Be1 Cl6 Cr1 Cs2 in P-1, triclinic by r²SCAN+rVV10 → ρ 3.26 g/cc, decomposition energy ΔE_d (compound minus competing phases) 11 meV per atom, energy of cohesion 3.66 eV per atom
Ca3AsN in Pm-3m by AFQMC on cohesion (against r²SCAN+rVV10) → AFQMC correction to the cohesive energy -0.40 eV per atom
F2 O3 Si2 in Fdd2, orthorhombic by HSE06 → calculated minimum vertical gap between the valence and conduction bands 7.88 eV
Bi2 F6 I1 Rb1 in C2, monoclinic by r2SCAN → r2SCAN electronic dielectric constant 3.56
Co1 Fe1 Ir2 in P4/mmm, tetragonal by r2SCAN → highest magnetic moment on any atom 3.17 μ_B, magnetization 0.00 T, absolute value of the spin polarization at E_F 0.0 %, FM stabilisation energy against the most favourable competing order -159 meV per magnetic atom
LiOH·2H2O in Pm, monoclinic by PBE → ρ 1.30 g/cc, decomposition energy ΔE_d (compound minus competing phases) 47 meV per atom, energy of cohesion 3.66 eV per atom
K1 La1 O6 Ti2 in P4/mmm, tetragonal by G0W0 with the Bethe-Salpeter equation (from r²SCAN) (remark: estimated for the indirect exciton, with the direct one at 3.56 eV) → calculated optical band gap (G0W0-BSE) 3.28 eV
La1 Pt2 Si2 in P4/nmm, tetragonal, non-spin-polarized by r2SCAN → ρ 10.62 g/cc, energy of cohesion 6.11 eV per atom, density of states at the Fermi energy 0.49 per eV per atom